Computed values

| crystal | space group | case | functional | remark | result |
|---|---|---|---|---|---|
| titanium nitride (Ti2N) | No. 136 | He at a vacancy trap on the Ti sublattice, helium with 3 N in its first coordination shell | r²SCAN+rVV10 on rescaled r²SCAN geometries | not checked against measurements | binding energy of interstitial helium to the vacancy excluding ZPE (positive for attraction) 1.92 eV; Eb(He–vacancy) for interstitial He (positive = bound, incl. r²SCAN ZPE) 1.90 eV |
| tungsten carbide (WC) | No. 187 | He at a vacancy trap on the W sublattice, 6 C and 8 W around the helium atom | DFT-r2SCAN | not checked against measurements | binding energy of interstitial helium to the vacancy excluding ZPE (positive for attraction) 3.88 eV; interstitial He–vacancy binding energy including zero-point energy (positive = attractive) 3.90 eV |
| Nb-Al compound NbAl3 | No. 139 | He at a vacancy trap on the Nb sublattice, helium with 12 Al in its first coordination shell | DFT-r2SCAN | not checked against measurements | binding energy of interstitial helium to the vacancy excluding ZPE (positive for attraction) 2.89 eV; interstitial He–vacancy binding energy including zero-point energy (positive = attractive) 2.92 eV |
| titanium silicide (TiSi) | No. 62 | He at a vacancy trap on the Si sublattice, helium with 3 Ti in its first coordination shell | PBEsol on rescaled r²SCAN geometries | not checked against measurements | binding energy of interstitial helium to the vacancy excluding ZPE (positive for attraction) 2.74 eV; Eb(He–vacancy) for interstitial He (positive = bound, incl. r²SCAN ZPE) 2.75 eV |